First-principles data

With r2SCAN, we obtain for Cu3Ag [No. 12] a 3d-projected electron count per Cu site in the occupied bands of 9.8, a copper 3d band centre (filled states only, Fermi level at zero) of -2.79 eV, a 4d-projected electron count per Ag site in the occupied bands of 9.8 and a silver 4d band centre (filled states only, Fermi level at zero) of -5.31 eV.
Calculations on Rh5IrAl6 [Cmmm] with r2SCAN yield a 4d-projected electron count per Rh site in the occupied bands of 8.5, a rhodium 4d band centre (filled states only, Fermi level at zero) of -3.64 eV, a 5d-projected electron count per Ir site in the occupied bands of 8.2, an iridium 5d band centre (filled states only, Fermi level at zero) of -3.93 eV, a 3p-projected electron count per Al site in the occupied bands of 2.1 and an aluminum 3p band centre (filled states only, Fermi level at zero) of -5.02 eV.
Calculations on La2Au4Ga3Al [P-4m2] with r2SCAN yield a 4s-projected electron count per Ga site in the occupied bands of 1.3, a gallium 4s band centre (filled states only, Fermi level at zero) of -6.59 eV, a 4p-projected electron count per Ga site in the occupied bands of 2.4, a gallium 4p band centre (filled states only, Fermi level at zero) of -2.98 eV, a 3p-projected electron count per Al site in the occupied bands of 2.2 and an aluminum 3p band centre (filled states only, Fermi level at zero) of -3.16 eV.
Calculations on Au4InSnBi2 [No. 74] with r2SCAN yield a 5s-projected electron count per Sn site in the occupied bands of 1.7, a tin 5s band centre (filled states only, Fermi level at zero) of -7.12 eV, a 5p-projected electron count per Sn site in the occupied bands of 2.6, a tin 5p band centre (filled states only, Fermi level at zero) of -3.43 eV, a 6s-projected electron count per Bi site in the occupied bands of 1.9 and a bismuth 6s band centre (filled states only, Fermi level at zero) of -10.99 eV.
Calculations on Cs2SiOSe2 [No. 12] with r²SCAN+rVV10 yield a 5p-projected electron count per Cs site in the occupied bands of 6.0, a barycentre of the filled part of the Cs 5p band referenced to the valence band edge E_v of -7.84 eV, a 3p-projected electron count per Si site in the occupied bands of 1.5, a barycentre of the filled part of the Si 3p band referenced to the valence band edge E_v of -5.00 eV, a 2p-projected electron count per O site in the occupied bands of 5.1 and a barycentre of the filled part of the O 2p band referenced to the valence band edge E_v of -4.38 eV.
Calculations on terbium tin oxide [No. 227] with r2SCAN yield a 5d-projected electron count per Tb site in the occupied bands of 1.1, a barycentre of the filled part of the Tb 5d band referenced to the valence band edge E_v of -2.47 eV, a 5s-projected electron count per Sn site in the occupied bands of 0.6, a barycentre of the filled part of the Sn 5s band referenced to the valence band edge E_v of -6.13 eV, a 5p-projected electron count per Sn site in the occupied bands of 0.9 and a barycentre of the filled part of the Sn 5p band referenced to the valence band edge E_v of -3.59 eV.
With r2SCAN, we obtain for La3Ni4As4 [No. 71] a 5d-projected electron count per La site in the occupied bands of 2.2, a 4f-projected electron count per La site in the occupied bands of 0.2, a lanthanum 4f band centre (filled states only, Fermi level at zero) of -1.98 eV, a 3d-projected electron count per Ni site in the occupied bands of 8.9, a nickel 3d band centre (filled states only, Fermi level at zero) of -1.83 eV and a 4s-projected electron count per As site in the occupied bands of 1.5.
With r2SCAN, we obtain for HfNb2As [No. 63] a 5d-projected electron count per Hf site in the occupied bands of 3.0, a hafnium 5d band centre (filled states only, Fermi level at zero) of -1.90 eV, a 4d-projected electron count per Nb site in the occupied bands of 4.3, a niobium 4d band centre (filled states only, Fermi level at zero) of -2.03 eV, a 4s-projected electron count per As site in the occupied bands of 1.4 and an arsenic 4s band centre (filled states only, Fermi level at zero) of -12.39 eV.
Calculations on ScPSe4 [No. 12] with r²SCAN+rVV10 yield a 3d-projected electron count per Sc site in the occupied bands of 1.6, a 3p-projected electron count per P site in the occupied bands of 2.9, a 4p-projected electron count per Se site in the occupied bands of 4.5 and a barycentre of the filled part of the Se 4p band referenced to the valence band edge E_v of -2.31 eV.
With r2SCAN, we obtain for BaPdNpS3 [P21/m] a 5p-projected electron count per Ba site in the occupied bands of 6.0, a barium 5p band centre (filled states only, Fermi level at zero) of -13.42 eV, a 4d-projected electron count per Pd site in the occupied bands of 9.2, a palladium 4d band centre (filled states only, Fermi level at zero) of -2.49 eV, a 6d-projected electron count per Np site in the occupied bands of 2.2 and a 5f-projected electron count per Np site in the occupied bands of 4.0.
With r2SCAN, we obtain for NiTiVS4 [No. 74] a 3p-projected electron count per S site in the occupied bands of 4.7 and a sulfur 3p band centre (filled states only, Fermi level at zero) of -4.00 eV.
Calculations on Ag5Mn2F12 [No. 12] with r²SCAN+U yield a 4d-projected electron count per Ag site in the occupied bands of 9.8, a barycentre of the filled part of the Ag 4d band referenced to the valence band edge E_v of -1.46 eV, a 3d-projected electron count per Mn site in the occupied bands of 4.8, a barycentre of the filled part of the Mn 3d band referenced to the valence band edge E_v of -4.60 eV, a 2p-projected electron count per F site in the occupied bands of 5.7 and a barycentre of the filled part of the F 2p band referenced to the valence band edge E_v of -4.59 eV.
With r2SCAN, we obtain for Zr3Al5 [No. 139] a 4d-projected electron count per Zr site in the occupied bands of 3.3, a zirconium 4d band centre (filled states only, Fermi level at zero) of -2.03 eV, a 3p-projected electron count per Al site in the occupied bands of 2.1 and an aluminum 3p band centre (filled states only, Fermi level at zero) of -3.30 eV.
With r²SCAN+rVV10, we obtain for BaAuSbTe3 [P21/m] a 5p-projected electron count per Sb site in the occupied bands of 2.6, a 5s-projected electron count per Te site in the occupied bands of 1.9, a barycentre of the filled part of the Te 5s band referenced to the valence band edge E_v of -11.26 eV, a 5p-projected electron count per Te site in the occupied bands of 4.7 and a barycentre of the filled part of the Te 5p band referenced to the valence band edge E_v of -2.69 eV.
With r2SCAN, we obtain for Ba2Ge2Si [No. 12] a 5p-projected electron count per Ba site in the occupied bands of 6.0, a barium 5p band centre (filled states only, Fermi level at zero) of -13.79 eV, a 4s-projected electron count per Ge site in the occupied bands of 1.6, a germanium 4s band centre (filled states only, Fermi level at zero) of -8.20 eV, a 4p-projected electron count per Ge site in the occupied bands of 3.4 and a germanium 4p band centre (filled states only, Fermi level at zero) of -2.21 eV.
With r2SCAN, we obtain for Ba4AuGa [No. 15] a 4p-projected electron count per Ga site in the occupied bands of 3.4 and a gallium 4p band centre (filled states only, Fermi level at zero) of -0.73 eV.
With r2SCAN, we obtain for calcium thioaluminate [No. 62] a 3p-projected electron count per Al site in the occupied bands of 1.6, a 3p-projected electron count per S site in the occupied bands of 4.9 and a barycentre of the filled part of the S 3p band referenced to the valence band edge E_v of -1.99 eV.
Calculations on C16H22Cl2N2O6PdS2 [P-1] with r²SCAN+rVV10 yield a 3p-projected electron count per Cl site in the occupied bands of 5.5 and a barycentre of the filled part of the Cl 3p band referenced to the valence band edge E_v of -1.65 eV.
With r²SCAN+rVV10, we obtain for C2H2O4Pb [P212121] a 6s-projected electron count per Pb site in the occupied bands of 1.9, a barycentre of the filled part of the Pb 6s band referenced to the valence band edge E_v of -5.29 eV, a 6p-projected electron count per Pb site in the occupied bands of 0.9, a barycentre of the filled part of the Pb 6p band referenced to the valence band edge E_v of -4.07 eV, a 1s-projected electron count per H site in the occupied bands of 0.8 and a barycentre of the filled part of the H 1s band referenced to the valence band edge E_v of -6.08 eV.
With r2SCAN, we obtain for LaIrPF [No. 129] a 3p-projected electron count per P site in the occupied bands of 3.4, a phosphorus 3p band centre (filled states only, Fermi level at zero) of -5.13 eV, a 2p-projected electron count per F site in the occupied bands of 5.5 and a fluorine 2p band centre (filled states only, Fermi level at zero) of -7.42 eV.
With r2SCAN, we obtain for W2Cr [I4/mmm] a 5d-projected electron count per W site in the occupied bands of 4.9, a tungsten 5d band centre (filled states only, Fermi level at zero) of -3.17 eV, a 3d-projected electron count per Cr site in the occupied bands of 5.2 and a chromium 3d band centre (filled states only, Fermi level at zero) of -2.42 eV.
Calculations on TlSrMnBr5 [No. 15] with r²SCAN+U+rVV10 yield a 6s-projected electron count per Tl site in the occupied bands of 2.0, a barycentre of the filled part of the Tl 6s band referenced to the valence band edge E_v of -3.18 eV, a 6p-projected electron count per Tl site in the occupied bands of 0.7, a 3d-projected electron count per Mn site in the occupied bands of 5.2, a barycentre of the filled part of the Mn 3d band referenced to the valence band edge E_v of -2.84 eV and a 4p-projected electron count per Br site in the occupied bands of 5.6.
With r2SCAN, we obtain for CuZnSe2 [No. 160] a 3d-projected electron count per Cu site in the occupied bands of 9.6, a copper 3d band centre (filled states only, Fermi level at zero) of -2.32 eV, a 3d-projected electron count per Zn site in the occupied bands of 10, a zinc 3d band centre (filled states only, Fermi level at zero) of -6.57 eV, a 4p-projected electron count per Se site in the occupied bands of 4.9 and a selenium 4p band centre (filled states only, Fermi level at zero) of -2.80 eV.
Calculations on CaAg2Au [P21/c] with r2SCAN yield a 4d-projected electron count per Ag site in the occupied bands of 9.9, a silver 4d band centre (filled states only, Fermi level at zero) of -4.92 eV, a 5d-projected electron count per Au site in the occupied bands of 9.8 and a gold 5d band centre (filled states only, Fermi level at zero) of -4.50 eV.
Calculations on Cs2GaSb2 [No. 62] with r²SCAN+rVV10 yield a 5p-projected electron count per Cs site in the occupied bands of 6.0, a barycentre of the filled part of the Cs 5p band referenced to the valence band edge E_v of -9.27 eV, a 4s-projected electron count per Ga site in the occupied bands of 1.2, a barycentre of the filled part of the Ga 4s band referenced to the valence band edge E_v of -6.28 eV, a 4p-projected electron count per Ga site in the occupied bands of 2.1 and a 5s-projected electron count per Sb site in the occupied bands of 1.6.
With r2SCAN, we obtain for HfTa(AsO4)3 [No. 161] a 4p-projected electron count per As site in the occupied bands of 1.1, a barycentre of the filled part of the As 4p band referenced to the valence band edge E_v of -4.70 eV, a 2p-projected electron count per O site in the occupied bands of 5.0 and a barycentre of the filled part of the O 2p band referenced to the valence band edge E_v of -2.25 eV.
Calculations on Ba5Sr5Ca2 [No. 12] with r2SCAN yield a 5p-projected electron count per Ba site in the occupied bands of 6.0 and a barium 5p band centre (filled states only, Fermi level at zero) of -14.63 eV.
Calculations on MoRhIr4 [Cmmm] with r2SCAN yield a 4d-projected electron count per Mo site in the occupied bands of 5.1, a molybdenum 4d band centre (filled states only, Fermi level at zero) of -3.71 eV, a 4d-projected electron count per Rh site in the occupied bands of 8.1, a rhodium 4d band centre (filled states only, Fermi level at zero) of -3.62 eV, a 5d-projected electron count per Ir site in the occupied bands of 7.8 and an iridium 5d band centre (filled states only, Fermi level at zero) of -3.71 eV.
With r²SCAN+rVV10, we obtain for CeHg3Se2F6 [C2/m] a 4p-projected electron count per Se site in the occupied bands of 4.5, a barycentre of the filled part of the Se 4p band referenced to the valence band edge E_v of -1.98 eV, a 2p-projected electron count per F site in the occupied bands of 5.5 and a barycentre of the filled part of the F 2p band referenced to the valence band edge E_v of -2.90 eV.
Calculations on C3H5N9 [No. 2] with r²SCAN+rVV10 yield a 2p-projected electron count per C site in the occupied bands of 2.4, a barycentre of the filled part of the C 2p band referenced to the valence band edge E_v of -6.52 eV, a 1s-projected electron count per H site in the occupied bands of 0.5, a barycentre of the filled part of the H 1s band referenced to the valence band edge E_v of -7.23 eV, a 2p-projected electron count per N site in the occupied bands of 3.3 and a barycentre of the filled part of the N 2p band referenced to the valence band edge E_v of -4.92 eV.
With r2SCAN, we obtain for Fr(H2SeO3)(HSeO3) [No. 1] a 1s-projected electron count per H site in the occupied bands of 0.4, a barycentre of the filled part of the H 1s band referenced to the valence band edge E_v of -6.95 eV, a 4p-projected electron count per Se site in the occupied bands of 2.2, a barycentre of the filled part of the Se 4p band referenced to the valence band edge E_v of -4.75 eV, a 2p-projected electron count per O site in the occupied bands of 4.9 and a barycentre of the filled part of the O 2p band referenced to the valence band edge E_v of -2.86 eV.
Calculations on TiTa2NbB4 [No. 25] with r2SCAN yield a 2p-projected electron count per B site in the occupied bands of 2.5 and a boron 2p band centre (filled states only, Fermi level at zero) of -4.12 eV.